Q: What does PET-MAD-S 1.6 (machine-learned potential) give for a neutral Ir-on-Ru antisite in VRuIr6 in P4/mmm (32-atom cell, from the pure elements)?
A: The defect formation energy is 0.18 eV.

Task: estimate the SG4 result for a V_Se⁰ center (next to 1 In) in LaInOSe₂ in No. 39 (30-site supercell, all Δμ = 0 relative to the elemental phases) (remark: doubtful: it includes the strain energy of another functional's geometry).
Answer: defect formation energy 1.50 eV

Q: What does r²SCAN+SOC give for an Al_Zr⁰ center in ZrTa₂Al₄ in No. 139 (28-site supercell, all Δμ = 0 relative to the elemental phases)?
A: The defect formation energy is 3.23 eV.

Q: What does PET-OMat-S (machine-learned potential) give for a V_Ge⁰ center in Fe₆Ge₂P in No. 189 (27-site supercell, all Δμ = 0 relative to the elemental phases)?
A: The defect formation energy is 1.73 eV.

Task: estimate the HSE06 result for a Cd_Pb⁰ center (next to 5 S and 1 Te) in Pb₂Cd₂S₃Te in No. 1 (32-site supercell, all Δμ = 0 relative to the elemental phases) (remark: doubtful: it includes the strain energy of another functional's geometry).
Answer: defect formation energy -0.09 eV

Task: estimate the r²SCAN-L result for a Bᵢ⁰ center in Ta₅NbC₆ in No. 164 (48-site supercell, all Δμ = 0 relative to the elemental phases) (remark: doubtful: it includes the strain energy of another functional's geometry).
Answer: defect formation energy 3.70 eV

Q: What does PBEsol give for a neutral Sn vacancy (site 4 of 4) in Sn4SiGe3 in Pmm2 (32-atom cell, from the pure elements)?
A: The defect formation energy is 0.47 eV.

Task: estimate the PET-OMat-S (machine-learned potential) result for a Nᵢ⁰ center in Ba₃Ir₄In₄ in No. 121 (33-site supercell, all Δμ = 0 relative to the elemental phases).
Answer: defect formation energy 0.53 eV

Task: estimate the PBEsol result for a neutral Cs vacancy in CsTe4 in P21/c (40-atom cell, Cs-rich).
Answer: defect formation energy 2.64 eV

Task: estimate the WC result for an Al_Pt⁰ center (site 2 of 3) in Sr₂Pt₄CuAl₃ in No. 115 (30-site supercell, all Δμ = 0 relative to the elemental phases) (remark: doubtful: it includes the strain energy of another functional's geometry).
Answer: defect formation energy 1.54 eV

Q: What does MACE-MPA-0 (machine-learned potential) give for a V_W⁰ center (site 1 of 2) in NbW₂MoSe₈ in No. 8 (24-site supercell, all Δμ = 0 relative to the elemental phases) (remark: doubtful: it includes the strain energy of another functional's geometry)?
A: The defect formation energy is 3.23 eV.

Q: What does r²SCAN+D3(BJ) give for a Nᵢ⁰ center in Nb₂SSe₃ in No. 187 (36-site supercell, all Δμ = 0 relative to the elemental phases)?
A: The defect formation energy is 0.90 eV.

Task: estimate the PET-MAD-S 1.6 (machine-learned potential) result for a V_Mo⁰ center (site 3 of 4) in TaMo₇ in No. 123 (32-atom cell, Ta-rich growth conditions).
Answer: defect formation energy 3.02 eV

Task: estimate the PBEsol result for a Tiᵢ⁰ center in ScTi₂VO₆ in No. 146 (40-site supercell, all Δμ = 0 relative to the elemental phases).
Answer: defect formation energy 0.55 eV

Q: What does PBEsol give for a V_P⁰ center (site 2 of 2) in MgMn₂P₂O₈F₂ in No. 1 (30-site supercell, all Δμ = 0 relative to the elemental phases) (remark: doubtful: the cell isn't fully relaxed)?
A: The defect formation energy is 9.19 eV.

Task: estimate the LDA result for a V_Mg⁰ center (site 1 of 4) in Mg₉In₂Al in No. 123 (48-site supercell, all Δμ = 0 relative to the elemental phases) (remark: doubtful: it includes the strain energy of another functional's geometry).
Answer: defect formation energy 0.85 eV